DFT results

formula, system, method, remark, generalized stacking fault energy [mJ/m²]
midpoint of 1/3[1-100] slip on (0001) in random hcp Ru0.833Rh0.167, no segregation, r2SCAN, not checked against measurements, 883